Calculated properties

Calculations on a sheet of HfS2 with DFT (PBEsol) yield an ionization energy of 6.30 eV.
Calculations on the (112̄0) ordered Cs₀.₅Na₀.₅CdSb surface in P3̄m1 (film 12.1 angstroms in thickness) with HSE06 hybrid DFT (remark: doubtful: this k-mesh is coarse for a metal) yield an ionization energy of 3.87 eV.
With HSE06 hybrid DFT, we obtain for the (112̄0) surface plane of barium ruthenium oxide (BaRu₂O₆) in P3̄1m (film 5.3 angstroms in thickness) (remark: doubtful: this k-mesh is coarse for a metal) an ionization energy of 5.75 eV.
With r2SCAN+D3(BJ), we obtain for an isolated sheet of scandium tantalum sulfide (ScTaS₄) in P2/m (2-layer stack) an ionization energy of 6.37 eV.
With DFT (PBEsol), we obtain for the Ti_V defect in a sheet of vanadium cadmium bromide (V₂CdBr₆) (sublattice concentration 1/10) an ionization energy of 4.01 eV.
Calculations on the (010) SnGe₂Se₂Te surface in Cmc2₁ (film 9.1 angstroms in thickness) with DFT (PBEsol) yield an ionization energy of 4.39 eV.
With WC, we obtain for the (100) ordered Sr₀.₂Ca₀.₈S surface in C2/m (film 11.6 angstroms in thickness) an ionization energy of 4.11 eV.
With r2SCAN+rVV10, we obtain for an isolated sheet of ZrSnS₂Se₂ in C2/m (1-layer slab) an ionization energy of 6.54 eV.
Calculations on the (010) surface of AgInSeTe in Cc (8.8 Å film) with sX-LDA yield an ionization energy of 6.02 eV.
With DFT-LDA, we obtain for the (100) surface of Sr2HfTe4 in Pbam (8.2 Å film) an ionization energy of 4.78 eV.
Calculations on the (010) surface of Ge3SiC4 in Cm (13.0 Å film) with mBEEF yield an ionization energy of 5.14 eV.
With DFT (PBEsol), we obtain for the (010) BaO₆Cl₂ surface in Fdd2 (film 13.3 angstroms in thickness) an ionization energy of 7.24 eV.
Calculations on an isolated sheet of AlSCl with HSE06 hybrid DFT (remark: doubtful) yield an ionization energy of 8.80 eV.
With MS-PBEl, we obtain for a (101̄0) slab of lithium lanthanum arsenide (Li₃LaAs₂) (about 11 Å thick, with silver in place of the outermost lithium) an ionization energy of 4.75 eV.
With HSEsol, we obtain for the (110) surface of Ag2ClBr in I-42d (10.6 Å film) an ionization energy of 7.26 eV.
With HSE12s, we obtain for the (010) surface plane of calcium yttrium copper telluride (CaYCuTe₃) in P2₁/m (film 4.2 angstroms in thickness) an ionization energy of 5.55 eV.
Calculations on the (001) surface plane of potassium thallium bromide (K₂TlBr₃) in Immm (film 20.9 angstroms in thickness) with HSE06 hybrid DFT yield an ionization energy of 5.55 eV.
With DFT (PBEsol), we obtain for the (001) surface plane of strontium tin sulfide (SrSnS₂) in P2₁/m (film 11.8 angstroms in thickness) an ionization energy of 2.88 eV.
With GAM, we obtain for the (100) surface plane of lead tin selenide (Pb₄SnSe₅) in Immm (film 8.6 angstroms in thickness) an ionization energy of 4.34 eV.
Calculations on a neutral Te vacancy (next to 3 Zn) in a sheet of SnZnTe2 (36-atom cell) with HSE06 hybrid DFT (remark: doubtful) yield an ionization energy of 4.82 eV.
Calculations on the (010) ordered Mg₀.₄Zn₀.₆S₀.₈Se₀.₂ surface in Imm2 (film 7.8 angstroms in thickness) with HISS yield an ionization energy of 7.03 eV.
With optB88-vdW, we obtain for the (112̄0) surface plane of magnesium zinc oxide (MgZn₂O₃) in P3̄m1 (film 6.0 angstroms in thickness) an ionization energy of 5.04 eV.
With TM, we obtain for the (100) surface of RbMgSb in P4/nmm (7.3 Å film) an ionization energy of 3.49 eV.
Calculations on the (001) surface plane of calcium tantalum nitride (Ca₃TaN₃) in Cmcm (film 12.7 angstroms in thickness) with vdW-DF-cx yield an ionization energy of 3.30 eV.
Calculations on an isolated sheet of titanium tin selenide (TiSn₄Se₁₀) in C2/m (2-layer stack) with r2SCAN meta-GGA yield an ionization energy of 6.04 eV.
Calculations on the (112̄0) TiSi₂C₃ surface in P3m1 (film 9.4 angstroms in thickness) with r2SCAN+rVV10 yield an ionization energy of 4.81 eV.
With DFT (PBEsol), we obtain for the (110) ordered CdS₀.₅Se₀.₅ surface in I4̄2d (film 4.2 angstroms in thickness) an ionization energy of 5.84 eV.
Calculations on the (100) ordered Mg₀.₄Cd₀.₂Zn₀.₄S surface in I4̄m2 (film 7.8 angstroms in thickness) with DFT (PBEsol) yield an ionization energy of 6.14 eV.
Calculations on the (112̄0) surface plane of rubidium silver rhodium chloride (Rb₂AgRhCl₆) in P3̄m1 (film 10.4 angstroms in thickness) with DFT-LDA yield an ionization energy of 5.53 eV.
Calculations on a sheet of InGeS3 in C2/m (2 layers) with r2SCAN+D3(BJ) yield an ionization energy of 5.86 eV.
With r2SCAN+rVV10, we obtain for a sheet of Bi2Sb2Ga2Te9 in C2/m (1 layer) an ionization energy of 5.06 eV.
Calculations on the (100) Rb₂MgClBr₃ surface in Immm (film 7.5 angstroms in thickness) with HSE06 hybrid DFT yield an ionization energy of 6.19 eV.